Computed values

amorphous InGaZnO4 with a low mass density of 5.24 g cm⁻³, O atom (neighbours Ga at 1.86 Å (which has 4 O), Zn at 1.94 Å (4 O), In at 2.21 Å (6 O)), defect-free, quenched sample 5 | HSE06 ΔSCF on r2SCAN geometries (remark: not checked against measurements; a learned potential made the glass) | core-level O 1s binding-energy shift (relative to its element's mean in the defect-free film): -0.08 eV